{"formula": "bare (100) face of TiN", "case": "reaction MoCl5 → MoCl4* + Cl* at a full inhibitor layer of ethanethiol (bound by EtSH → C2H5S* + ½ H2; 5.0 per nm²), less one molecule per cell,, 1.78 nm² cell, gas at 10 Pa", "xc": "transition-state theory on optB88-vdW//r2SCAN+rVV10", "remark": "not checked against measurements; from a constrained structure, not a true saddle; with estimated vibrations", "Arrhenius activation energy of the reaction from the adsorbed state (400 °C) [eV]": 0.75, "log10 of the rate constant of the reaction from the adsorbed state in s⁻¹ (400 °C)": 7.6, "log10 of the reverse rate constant in s⁻¹ (400 °C)": 9.1, "log10 of the forward rate per site in s⁻¹, ignoring the reverse reaction (400 °C)": 4.1}
{"formula": "bare copper(111)", "case": "reaction [C7H5O2]* + HfCl4 → Cl* + [C7H5O2]HfCl3* at a full inhibitor layer of benzoic acid (bound by PhCOOH → C7H5O2* + ½ H2; 5.4 per nm²), less one molecule per cell,, 1.48 nm² cell, gas at 10 Pa", "xc": "transition-state theory on optB88-vdW//r2SCAN+rVV10", "remark": "not checked against measurements; from a constrained structure, not a true saddle; the top may be a constrained point on the way into the layer; with estimated vibrations", "Arrhenius activation energy of the reaction from the adsorbed state (250 °C) [eV]": 1.10, "log10 of the rate constant of the reaction from the adsorbed state in s⁻¹ (250 °C)": 2.5, "log10 of the reverse rate constant in s⁻¹ (250 °C)": -2.3, "log10 of the reaction probability per collision (250 °C)": -10.6}
{"formula": "amorphous HfO2 with 6.7 OH per nm²", "case": "reaction HfCl4 → HfCl3* + Cl* at a full inhibitor layer of butanoic acid (bound by nPrCOOH + OH* → C4H7O2* + H2O; 5.0 per nm²), 1.19 nm² cell, gas at 10 Pa", "xc": "transition-state theory on ωB97M-V//r2SCAN+rVV10", "remark": "not checked against measurements; from a constrained structure, not a true saddle; one patch of a glass that a learned potential made; the inhibitors move aside, over an unknown barrier; the top may be a constrained point on the way into the layer; the top of the way in, as none of the reaction's own was located; with estimated vibrations", "Arrhenius activation energy of the reaction from the adsorbed state (250 °C) [eV]": 0.67, "log10 of the rate constant of the reaction from the adsorbed state in s⁻¹ (250 °C)": 5.0, "log10 of the forward rate per site in s⁻¹, ignoring the reverse reaction (250 °C)": -3.3}
{"formula": "a-SiO₂ slab with 4.1 surface OH per nm²", "case": "reaction O-H* + Mo(MeCp)(CO)2(NO) → O-Mo(CO)2(NO)* + MeCpH (Mo(MeCp)(CO)2(NO) = dicarbonyl(methylcyclopentadienyl)(nitrosyl)molybdenum) at a full inhibitor layer of bis(dimethylamino)dimethylsilane (bound by SiMe2(NMe2)2 + H* → SiC4H12N* + C2H7N; 2.1 per nm²), 1.45 nm² cell, gas at 10 Pa", "xc": "transition-state theory on optB88-vdW//r2SCAN+rVV10", "remark": "not checked against measurements; from a constrained structure, not a true saddle; one patch of a glass that a learned potential made; the slab has a lower form; with estimated vibrations", "Arrhenius activation energy of the reaction from the adsorbed state (250 °C) [eV]": 1.80, "log10 of the rate constant of the reaction from the adsorbed state in s⁻¹ (250 °C)": -4.5, "log10 of the reverse rate constant in s⁻¹ (250 °C)": 3.6, "log10 of the reaction probability per collision (250 °C)": -13.7}
{"formula": "bare molybdenum(110)", "case": "reaction C2H5* + H2 → C2H6 + H* at a full inhibitor layer of iodoethane (bound by EtI → C2H5* + I*; 2.6 per nm²), 1.54 nm² cell, gas at 10 Pa", "xc": "transition-state theory on optB88-vdW//r2SCAN+rVV10", "remark": "r2SCAN+rVV10 missed its lab check on layers' densities and losses; a lower path may exist; the saddle may be that of another motion", "Arrhenius activation energy of the reaction from the adsorbed state (250 °C) [eV]": 0.57, "log10 of the rate constant of the reaction from the adsorbed state in s⁻¹ (250 °C)": 4.3, "log10 of the reverse rate constant in s⁻¹ (250 °C)": -1.1, "log10 of the reaction probability per collision (250 °C)": -7.5}
{"formula": "bare W(110)", "case": "reaction Hf(NEtMe)4 → C12H31HfN4* + H* (by C-H scission; Hf(NEtMe)4 = tetrakis(ethylmethylamido)hafnium) at a full inhibitor layer of butanethiol (bound by BuSH → C4H9S* + ½ H2; 6.1 per nm²), less one molecule per cell,, 1.48 nm² cell, gas at 10 Pa", "xc": "transition-state theory on optB88-vdW//r2SCAN+rVV10", "remark": "not checked against measurements; a higher saddle may lie on the way; the reference layer relaxed to a lower form; with estimated vibrations", "Arrhenius activation energy of the reaction from the adsorbed state (250 °C) [eV]": 2.31, "log10 of the rate constant of the reaction from the adsorbed state in s⁻¹ (250 °C)": -12.8, "log10 of the reverse rate constant in s⁻¹ (250 °C)": 8.6, "log10 of the reaction probability per collision (250 °C)": -25.0}
{"formula": "amorphous Si3N4 with 4.3 NH2 and 4.3 NH per nm², carrying the product of N-H* + MoO2(acac)2 → N-MoO2(acac)* + Hacac", "case": "reaction MoO2(acac)* + H2 → MoHO2* + Hacac, 2.33 nm² cell, gas at 10 Pa", "xc": "transition-state theory on rev-vdW-DF2//r2SCAN+rVV10", "remark": "not checked against measurements; its edge-sharing tetrahedra may be unusually reactive; one patch of a glass that a learned potential made; the precursor's own reaction is doubtful; the reference surface relaxed to a lower form; the slab has a lower form", "Arrhenius activation energy of the reaction from the adsorbed state (250 °C) [eV]": 1.32, "log10 of the rate constant of the reaction from the adsorbed state in s⁻¹ (250 °C)": -2.5, "log10 of the reverse rate constant in s⁻¹ (250 °C)": 10.7, "log10 of the reaction probability per collision (250 °C)": -15.2}
{"formula": "Ru(0001)-(2×2)-O (0.25 ML, hcp sites)", "case": "reaction [C4H9S]* + MoO2Cl2 → Cl* + [C4H9S]MoO2Cl at a full inhibitor layer of butanethiol (bound by BuSH → C4H9S* + ½ H2; 5.7 per nm²), 1.76 nm² cell, gas at 10 Pa", "xc": "transition-state theory on optB88-vdW//r2SCAN+rVV10", "remark": "not checked against measurements; from a constrained structure, not a true saddle; the top may be a constrained point on the way into the layer; with estimated vibrations", "Arrhenius activation energy of the reaction from the adsorbed state (400 °C) [eV]": 2.60, "log10 of the rate constant of the reaction from the adsorbed state in s⁻¹ (400 °C)": -6.6, "log10 of the reverse rate constant in s⁻¹ (400 °C)": 6.7, "log10 of the reaction probability per collision (400 °C)": -19.2}
{"formula": "bare tantalum(110)", "case": "reaction [C6H5N]H* + HfCl4 → [C6H5N]HfCl3* + HCl at a full inhibitor layer of aniline (bound by aniline → C6H6N* + ½ H2; 2.4 per nm²), 1.23 nm² cell, gas at 10 Pa", "xc": "transition-state theory on r2SCAN+rVV10", "remark": "not checked against measurements; with estimated vibrations", "Arrhenius activation energy of the reaction from the adsorbed state (250 °C) [eV]": 1.27, "log10 of the prefactor of the reaction from the adsorbed state in s⁻¹ (250 °C)": 13.1, "log10 of the rate constant of the reaction from the adsorbed state in s⁻¹ (250 °C)": 0.9, "log10 of the reaction probability per collision (250 °C)": -8.0}